Calculated properties

Within r²SCAN+U, with HSE06's ε∞, V6O11 in P-1 is found to have a highest vibration at Γ, with the longitudinal shift of 827 cm⁻¹ and a static birefringence of 2.32.
La3BiO7 in P-1 (temperature: 300, mass of: La, mass: 209.0) was studied in Boltzmann equation in PET-MAD, on a structure that the potential relaxed and DFT didn't, with La's mass set to 209, where its share of the lattice thermal conductivity that is tunnelling between modes at 300 K by the Boltzmann equation in a learned potential, with one element's mass changed equals 15.66 %, its share of the heat-carrying phonons' scattering that is by four-phonon collisions at 300 K by the Boltzmann equation in a learned potential, with one element's mass changed equals 6.8 %, its free path beyond which half of the heat is carried at 300 K by the Boltzmann equation in a learned potential, with one element's mass changed equals 30.0 nm, its lattice thermal conductivity along a at 300 K by the Boltzmann equation in a learned potential, with one element's mass changed equals 2.66 W/(m K), its lattice thermal conductivity along b at 300 K by the Boltzmann equation in a learned potential, with one element's mass changed equals 2.57 W/(m K) and its lattice thermal conductivity along c at 300 K by the Boltzmann equation in a learned potential, with one element's mass changed equals 2.86 W/(m K).
In the lab, SiC (phase not stated) shows a mean surface energy of 2.8 J/m² (ceramic). The (20$\bar{2}$3) facet of moissanite-6H (silicon carbide) was studied in DFT (r2SCAN) (remark: may be polar), where its surface energy equals 3.57 J/m².
InGeSe in R$\bar{3}$m was studied in Slack's formula on r²SCAN+rVV10's elastic constants, where its lattice thermal conductivity at 300 K by Slack's formula equals 3.3 W/(m K).
Within DFT (r2SCAN), Cu$_4$HfTe$_4$ in I$\bar{4}$2m is found to have a static dielectric constant of 10.3.
Within Meep, on r²SCAN, RhCu$_7$ in Fm$\bar{3}$m is found to have a wire-grid extinction ratio at 365 nm of 21.1 dB and a wire-grid transmittance at 365 nm of 65 %.
Within a fit to the RPA's screening (on r²SCAN's bands), Bi$_2$TeSe$_2$ in Pnma is found to have an inverse range of the screening of 1.15 Å⁻¹.
Nb$_3$Pd in Cmmm was studied in DFT (r2SCAN), where its net magnetic moment equals 0.00 μB per atom.